With HSE06 hybrid DFT, we obtain for the (010) surface of Sc3As2S [Immm] (8.0-Å-thick slab) a calculated band gap of 0.00 eV.